crystal  symmetry  theory  ν_NQR of the highest-frequency ⁴⁵Sc line [MHz]
scandium ruthenium phosphide (ScRuP)  Pnma, #62  r2SCAN+rVV10  1.97